Simulation summary

Compound  System  Theory  Remark  Result
methylated amorphous SiO2 (a model of SiOCH), with 2.8 Si-CH3 and 1.4 OH per nm²  reaction BuNH2 → C4H10N* + H* (by N-H scission, opening one of the surface's Si-O bonds; BuNH2 = butylamine), 1.45 nm² cell  r2SCAN+rVV10  one patch of a glass that a learned potential made; the slab may have a lower form  QTAIM charge of the reacting O atom at the transition state -1.57 e; QTAIM charge of the reacting Si atom at the transition state 3.19 e; QTAIM charge of the reacting N atom at the transition state -1.34 e; QTAIM charge of the reacting H atom at the transition state 0.50 e
amorphous Al2O3 with 7.2 OH per nm²  reaction O-[C3H9Si]* + MoOF4 → O-MoOF3* + [C3H9Si]F at a full inhibitor layer of (dimethylamino)trimethylsilane (bound by SiMe3(NMe2) + H* → SiC3H9* + C2H7N; 2.7 per nm²), 1.11 nm² cell  r2SCAN+rVV10  an unconfirmed saddle; one patch of a glass that a learned potential made; the slab has a lower form  QTAIM charge of the reacting O atom at the transition state -1.41 e; QTAIM charge of the reacting Si atom at the transition state 3.02 e; QTAIM charge of the reacting Mo atom at the transition state 2.93 e; QTAIM charge of the reacting F atom at the transition state -0.77 e
amorphous HfO₂ with 6.7×10¹⁴ OH/cm²  reaction O-H* + Ru(EtCp)2 → O-Ru(EtCp)* + EtCpH (Ru(EtCp)2 = bis(ethylcyclopentadienyl)ruthenium) at a full inhibitor layer of butanethiol (bound by BuSH + OH* → C4H9S* + H2O; 3.3 per nm²), less one molecule per cell,, 1.19 nm² surface unit cell  r2SCAN+rVV10  one patch of a glass that a learned potential made  QTAIM charge of the reacting O atom at the transition state -1.22 e; QTAIM charge of the reacting H atom at the transition state 0.41 e; QTAIM charge of the reacting Ru atom at the transition state 0.80 e; QTAIM charge of the reacting C atom at the transition state -0.18 e